{"compound": "BaNaO3Tl", "space_group": "C2/c", "method": "r2SCAN", "volume [Å³/atom]": 16}
{"compound": "Al7Mg5O16", "space_group": "P2/m", "method": "HSE06", "calculated band gap [eV]": 0.0}
{"compound": "CuGa3La2Pt4", "space_group": "P-4m2", "method": "r2SCAN", "mean Bader charge (La) [e]": 1.67, "mean Bader charge (Pt) [e]": -1.17, "mean Bader charge (Cu) [e]": 0.07, "mean Bader charge (Ga) [e]": 0.43}
{"compound": "Y4MgAuZn2", "space_group": "R-3m", "method": "r2SCAN", "interband ε2 (0.5 eV)": 60, "interband ε2 (0.75 eV)": 29, "interband ε2 (1 eV)": 21, "interband ε2 (1.25 eV)": 19, "interband ε2 (1.5 eV)": 18, "interband ε2 (2 eV)": 17}
{"compound": "Ga3MgZn2", "space_group": "R-3m", "method": "r2SCAN", "mean Bader charge (Mg) [e]": 1.56, "mean Bader charge (Zn) [e]": 0.00, "mean Bader charge (Ga) [e]": -0.52}
{"compound": "N4ScY2Zr", "space_group": "P2/m", "method": "r2SCAN", "interband ε2 (0.5 eV)": 0.17, "interband ε2 (0.75 eV)": 2.3, "interband ε2 (1 eV)": 1.0, "interband ε2 (1.25 eV)": 0.36, "interband ε2 (1.5 eV)": 0.20, "interband ε2 (2 eV)": 0.11}
{"compound": "AtCs2HO", "space_group": "P21/m", "method": "r²SCAN shifted to the HSE06 gap with spin–orbit coupling", "refractive index at 589 nm (along b)": 1.81, "refractive index at 589 nm (at 43° from a)": 1.82, "refractive index at 589 nm (at 23° from c)": 1.83}
{"compound": "MgCo4In", "space_group": "F-43m", "method": "r2SCAN", "states at the Fermi level per eV per atom of its element (Co 3d)": 1.01, "states at the Fermi level per eV per atom of its element (In 5s)": 0.038, "states at the Fermi level per eV per atom of its element (In 5p)": 0.52}